- wurtzite ZnO:Ga with 8.33% cation-site substitution and 4.17% of cation sites vacant for charge compensation, no applied stress, one SQS realization with cell contents Zn$_{42}$Ga$_4$O$_{48}$, uniformly poled (one domain): hybrid DFT (HSE06) (remark: not checked against measurements) piezoelectric constant e33 1.17 C/m², piezoelectric constant e31 -0.54 C/m², piezoelectric constant e15 -0.41 C/m², piezoelectric constant e31,f of a clamped film -1.09 C/m²